First-principles data

ReNb2 (Fmmm) / DFT (PBEsol) / volume: 16.4 Å^3/atom
ordered GaP0.5As0.25Sb0.25 (Cm) / PET-OMAD-S (machine-learned potential) / E_form: -0.27 eV/atom
IrAgCo6 (P-6m2), 1 + 1 superlattice / DFT (PBE) / theoretical density: 11.12 g/cm^3 / mean nearest-neighbour distance: 2.506 Å / unit-cell edge length a: 5.207 Å / unit-cell parameter c: 4.159 Å / mean Ir–neighbor distance (12 nearest neighbors): 2.602 Å / mean Ag–neighbor distance (12 nearest neighbors): 2.613 Å
GeBiSbTe4, freestanding sheet, two layers, parallel, Te over Te / DFT-LDA (remark: doubtful) / electron work function: 5.41 eV
ZrTiBr2, sheet, two layers, parallel, Br over Br / PBE+D3(BJ) (remark: doubtful) / electron work function: 4.11 eV
HfPdCdZn (Pmmm) / rSCAN (remark: doubtful: the average over energy may be far from the value at the Fermi level itself, and can even change the other way) / density of states within about 0.4 eV of the Fermi energy: 0.538 states/eV per atom
WSiC2 (I-42d) / DFT (PBE) / density of states within about 0.4 eV of the Fermi energy: 0.571 states/eV per atom
AlCuNiMo (Pmmm) / DFT (PBEsol) / E_form: -0.05 eV/atom
GeZnO2 (P4mm) / HSE06@PBE / calculated Eg: 2.36 eV
VTiSi2 (Immm) / DFT (PBEsol) / density of states within about 0.4 eV of the Fermi energy: 0.650 states/eV per atom
AsSbSe2Te, freestanding sheet, two layers, turned 180°, Se over Te / PBEsol+D3(BJ) (remark: doubtful) / CBM depth below vacuum: 4.85 eV
Cd2MgCaCl8 (P2/m), 1 + 1 superlattice / PBE+D3(BJ) / me*: 0.46 m0
Cu2Ni2PtCo (P3m1), 1 + 1 superlattice / PET-OMat-S (machine-learned potential) / E_form: 0.04 eV/atom
Bi2FeRuO6 (R3), 1 + 1 superlattice / DFT (PBEsol) / volume: 12.1 Å^3/atom
ordered Sn0.5Ge0.5Te0.5Se0.5 (Cm), 2 + 2 superlattice / PET-MAD-S 1.6 (machine-learned potential) / bulk modulus B: 28 GPa
Ta4CN2 (I-4m2) / DFT (PBEsol) / density of states within about 0.4 eV of the Fermi energy: 0.393 states/eV per atom
ordered Ga0.5Al0.5P (P-4m2) / DFT (PBE) / directional harmonic mean hole mass ⟨1/mh*⟩⁻¹: 0.284 m0
Au3Sc (P6_3/mmc) / rev-vdW-DF2 / density of states within about 0.4 eV of the Fermi energy: 0.522 states/eV per atom
ScSbSe2Te, freestanding sheet, two layers, turned 180°, Te over Se / PBE+D3(BJ) (remark: doubtful) / CBM depth below vacuum: 3.90 eV
ordered In0.5Ga0.5Se, freestanding sheet, two layers, turned 180°, Se over a hollow / PBE+D3(BJ) / unit-cell edge length a: 3.902 Å / mean nearest-neighbour distance: 2.575 Å / distance between the outermost atomic planes: 13.21 Å / center-to-center interlayer distance: 8.094 Å
NbNI, freestanding sheet, two layers, parallel, I over Nb / PBE+D3(BJ) / unit-cell edge length a: 3.350 Å / mean nearest-neighbour distance: 2.352 Å / distance between the outermost atomic planes: 19.97 Å / center-to-center interlayer distance: 11.74 Å
tungsten disulfide (WS2), freestanding sheet, two layers, turned 180°, S over W / hybrid DFT (HSE06) / ionisation energy: 5.70 eV
IrNiPtCu3 (P3m1), 2 + 2 superlattice / DFT (PBEsol) / total magnetic moment per atom: 0.15 μ_B/atom
InAlO3 (P63/mmc) / DFT (PBEsol) / E_form: -2.33 eV/atom